- gas-phase reaction SiH3Et → SiH2Et + H: a collision-limit estimate on r²SCAN-D4//PBE0-D3(BJ) (remark: not checked against measurements) log10 of an upper bound on the high-pressure rate constant in s⁻¹ at 200 °C -23.9, log10 of an upper bound on the high-pressure rate constant in s⁻¹ at 300 °C -16.7, log10 of an upper bound on the high-pressure rate constant in s⁻¹ at 400 °C -11.7
- gas-phase reaction HfF4(OMe2) → HfF4 + Me2O: a collision-limit estimate on ωB97M-V//PBE0-D3(BJ) (remark: not checked against measurements) log10 of an upper bound on the high-pressure rate constant in s⁻¹ at 200 °C 7.6, log10 of an upper bound on the high-pressure rate constant in s⁻¹ at 300 °C 9.3, log10 of an upper bound on the high-pressure rate constant in s⁻¹ at 400 °C 10.5